Computed values

r²SCAN+rVV10 predicts that K2TiSnCl8 (space group P2/m, monoclinic) has a theoretical direct band gap with SOC of 0.72 eV.
r²SCAN+rVV10 predicts that CaBiInCl6 (space group P-31c, trigonal) has a theoretical direct band gap with SOC of 2.10 eV.
r²SCAN gives langasite-type La3Ga5HfO14 a theoretical direct band gap with SOC of 4.55 eV.
r²SCAN+rVV10 gives K2NaSbSe4 (space group I-42m, tetragonal) a theoretical direct band gap with SOC of 1.61 eV.
r²SCAN+rVV10 predicts that ordered LiSr0.5Ca0.5Bi (space group P-3m1, trigonal) has a theoretical direct band gap with SOC of 0.69 eV.
r²SCAN+rVV10 gives UO2(H2AsO4)2·H2O (space group C2/c, monoclinic) a theoretical direct band gap with SOC of 2.55 eV.
r²SCAN+rVV10 gives CaSn2I6 (space group R-3m, rhombohedral) a theoretical direct band gap with SOC of 1.97 eV.
r²SCAN+rVV10 gives K4AgAuP2 (space group C2/m, monoclinic) a theoretical direct band gap with SOC of 1.25 eV.
r²SCAN+rVV10 predicts that C22H28I4N4O2PtS2 (space group P-1, triclinic) has a theoretical direct band gap with SOC of 1.78 eV.
r²SCAN gives LiAc2SbS6 (space group P2_1/c, monoclinic) a theoretical direct band gap with SOC of 1.41 eV.
r²SCAN+rVV10 gives C10H14INO3 (space group P-1, triclinic) a theoretical direct band gap with SOC of 3.87 eV.
r²SCAN+rVV10 predicts that Rb3TlAs2 (space group Ibam, orthorhombic) has a theoretical direct band gap with SOC of 0.56 eV.
r²SCAN predicts that Ra3ZnNb2O9 (space group P-3m1, trigonal) has a theoretical direct band gap with SOC of 3.39 eV.
r²SCAN+rVV10 predicts that NaLiPbCl4 (space group Imma, orthorhombic) has a theoretical direct band gap with SOC of 3.73 eV.
r²SCAN gives LaBiO4 (space group I4_1/a, tetragonal) a theoretical direct band gap with SOC of 1.73 eV.
r²SCAN predicts that LiBaLaTeO6 (space group F-43m, cubic) has a theoretical direct band gap with SOC of 3.92 eV.
r²SCAN+rVV10 gives InICl2 (space group C2/m) a theoretical direct band gap with SOC of 2.81 eV.
r²SCAN gives Cs4NaHf3H2F19 (space group P2_1/m, monoclinic) a theoretical direct band gap with SOC of 7.85 eV.
r²SCAN gives Ba2LuPaO6 (space group Fm-3m, cubic) a theoretical direct band gap with SOC of 3.30 eV.
r²SCAN gives YScNi2Bi2 (space group Pm, monoclinic) a theoretical direct band gap with SOC of 0.20 eV.
r²SCAN+rVV10 gives Sr2YAlTe5 (space group Cmc2_1, orthorhombic) a theoretical direct band gap with SOC of 1.31 eV.
r²SCAN gives Li3LaSb2 (space group P-3m1, trigonal) a theoretical direct band gap with SOC of 0.89 eV.
r²SCAN gives Ba5Re3O15Br (space group P6_3cm, hexagonal) a theoretical direct band gap with SOC of 3.03 eV.
r²SCAN predicts that TlCeNbO5 (space group C2/c) has a theoretical direct band gap with SOC of 2.06 eV.
r²SCAN+rVV10 predicts that CaLuCuTe3 (space group P21/m) has a theoretical direct band gap with SOC of 0.59 eV.
r²SCAN+rVV10 predicts that Sb2AsSe2 (space group C2/m) has a theoretical direct band gap with SOC of 0.30 eV.
r²SCAN gives Tl2AgGaF6 (space group Fm-3m) a theoretical direct band gap with SOC of 3.02 eV.
r²SCAN+rVV10 gives C4H10TeS2Br4 (space group P1, triclinic) a theoretical direct band gap with SOC of 2.27 eV.
r²SCAN predicts that Cs2RbTlF4 (space group P2/m, monoclinic) has a theoretical direct band gap with SOC of 4.38 eV.
r²SCAN+rVV10 gives RbSn3Cl7 (space group C2/m, monoclinic) a theoretical direct band gap with SOC of 2.79 eV.
r²SCAN+rVV10 predicts that Cs5AgPoO2 (space group P4/mmm, tetragonal) has a theoretical direct band gap with SOC of 1.16 eV.
r²SCAN+rVV10 gives C22H28Br2N4O2PtS2 (space group P-1) a theoretical direct band gap with SOC of 2.24 eV.